compound  space group  method  result
monoclinic Tl4NpSe4  C2/m  r2SCAN+rVV10 shifted to the HSE06 gap  computed absorption threshold measured from the band-gap energy 0.58 eV; lowest photon energy with direct absorption coefficient α_dir ≥ 10 μm⁻¹ 2.71 eV; α_dir(589 nm) 4.5 per μm; maximum theoretical PV efficiency for a 0.5-micrometer-thick absorber (direct absorption only) 16.7 %
orthorhombic CsTlAg2Br4  I222  HSE06  computed lowest direct bandgap 3.79 eV; computed SOC-corrected band gap 3.06 eV; computed E_g^dir (with SOC) 3.42 eV
tetragonal Cu2WTe4  I-42m  HSE06  computed lowest direct bandgap 1.30 eV; computed SOC-corrected band gap 0.93 eV; computed E_g^dir (with SOC) 1.19 eV
Cs4BeBi2  R-3m  HSE06  computed band gap 1.3 eV
CoGe2F6  C2/c  r2SCAN+U  saturation magnetization 0.26 T
orthorhombic HfZr2Ir3  Immm  r²SCAN  L* 77; CIE a* 1; color parameter b* 5; C* (CIELAB color) 5
tetragonal Co2Pt3Zn  P4/mmm  r²SCAN  absolute value of the nuclear quadrupole coupling constant of zinc 7.23 MHz; highest ν_NQR(Zn) 2.17 MHz
monoclinic K3Sm2ErS6  C2/m  r2SCAN+rVV10  d_NN(Er–S) 2.74 Å; d_NN(Sm–S) 2.81 Å; d_NN(K–S) 3.16 Å
tetragonal KCu2F8  I422  r²SCAN  ħω_p 0.71 eV; root-mean-square Fermi velocity 0.52 ×10⁵ m/s; ρ_0λ product 67.5 ×10⁻¹⁶ Ω m²; ω_p,min 0.11 eV; max. plasma freq. 0.86 eV; product of bulk resistivity and mean free path (ρ_0λ) along the optimal axis 46.6 ×10⁻¹⁶ Ω m²
monoclinic Y8CuZn2  C2/m  r²SCAN  bulk modulus B_0 51 GPa
monoclinic RbKTe5  Cm  r2SCAN+rVV10  electron effective mass 0.17 mₑ
Pb5CuBr12  C2/m  r2SCAN+U+rVV10  unsigned on-site spin magnetic moment (Cu, w/ SOC) 0.49 μ_B; total spin moment (SOC included) 0.99 μB per formula unit
Ca2In3Ga  Pmm2  r²SCAN  L* 85; CIE a* 1; color parameter b* 11; C* (CIELAB color) 11
triclinic Sr6Nb2O11  P1  r²SCAN  electron effective mass along an axis tilted 6 degrees from [1−1−1] 1.7 mₑ; electron effective mass along an axis tilted 19 degrees from [110] 2.0 mₑ; effective mass of electrons at an angle of 22° to the crystallographic b axis 2.6 mₑ
Ti3Pt2Ga2  C2/m  r²SCAN  occupation n_3d per Ti atom 2.8; occupied Ti 3d band centre relative to E_F -1.95 eV; occupation n_5d per Pt atom 8.9; occupied Pt 5d band centre relative to E_F -4.26 eV; occupation n_4s per Ga atom 1.1; occupied Ga 4s band centre relative to E_F -7.09 eV
Fr2AmO2F4  C2/m  r²SCAN  convex hull distance ΔE_hull 0.0 meV/atom; density 6.90 g cm⁻³; formation energy with SOC -2.900 eV per atom
cubic BaMg3Ni  Pm-3m  r²SCAN  volume per atom 26 Å³/atom
orthorhombic LaY2Mg3Pt3  Amm2  r²SCAN  formation energy per atom -1.0 eV per atom
orthorhombic Co6Al5Si  Cmmm  r²SCAN  stiffness coefficient c11 385 GPa; stiffness coefficient c12 60.4 GPa; stiffness coefficient c13 121 GPa; stiffness coefficient c22 383 GPa; stiffness coefficient c23 120 GPa; stiffness coefficient c33 368 GPa
trigonal RbNaCeF6  P-31c  r²SCAN  occupation n_2p per F atom 5.5; fluorine 2p band centre (filled states only, valence band top at zero) -0.81 eV
orthorhombic RbZnMoF6  Imma  r2SCAN+U  volume per atom 17 Å³/atom
orthorhombic CoCu2  Cmcm  r²SCAN  resistivity–mean free path product along the worst axis 18.0 ×10⁻¹⁶ Ω m²
monoclinic RbCuMoCl6  C2  r2SCAN+U+rVV10 shifted to the HSE06 gap  computed absorption threshold measured from the band-gap energy 0.09 eV; lowest photon energy with direct absorption coefficient α_dir ≥ 10 μm⁻¹ 2.22 eV; α_dir(589 nm) 4.5 per μm; maximum theoretical PV efficiency for a 0.5-micrometer-thick absorber (direct absorption only) 20.1 %
CrRh2Au  P4/mmm  r²SCAN  R(450 nm) 63 %; R(550 nm) 73 %; R(633 nm) 72 %; R(650 nm) 73 %